Simulation summary

TiNbSiGe (Pmmm) was studied in PBE, where its E$_f$ equals -0.37 eV per atom.
ordered W$_{0.5}$Mo$_{0.5}$ (Cmmm) (+2.4% equibiaxial strain in (100), other strain components zero) was studied in r2SCAN, where its average DOS within approximately ±0.2 eV of the Fermi level equals 0.499 states/eV per atom, its average v$_F$ equals 7.726 10⁵ m/s, its total energy per atom referenced to zero strain equals 36.83 meV atom⁻¹ and its average in-plane normal stress (+ tensile, − compressive) equals 14.94 GPa.
W2V5N7 (P-6m2) was studied in PET-OMat-S (machine-learned potential), where its c$_{44}$ equals 189.2 GPa, its Hill-averaged Poisson ratio equals 0.234, its polycrystalline P-wave velocity equals 8.310 km s⁻¹, its polycrystalline transverse sound velocity equals 4.894 km s⁻¹ and its Debye temperature from elastic wave velocities equals 771.7 K.
Within PBEsol, Ti3Mn3InSb (Amm2) (+0.8% biaxial strain in the (001) plane) (remark: doubtful) is found to have a net magnetic moment μ of 0.58 Bohr magnetons per atom.